DFT results

hexagonal Ni5Sc(30-31) slab (P6/mmm, No. 191) by DFT (r2SCAN) -> specific surface energy 2.18 J/m²